Calculated properties

Compound & Symmetry & Method & net spin magnetisation including spin-orbit coupling [μB per formula unit] \\
\hline
tetragonal Au$_{2}$Ca$_{5}$Sb & I4/mcm & r²SCAN & 0.34 \\